DFT results

[r2SCAN] Sc2Ti2O7 [#38]: ρ_calc = 3.67 g cm⁻³, atomization energy per atom = 6.90 eV atom⁻¹
[r2SCAN] K2CuMn2HS4 [#12]: net magnetization = 0.00 μB/atom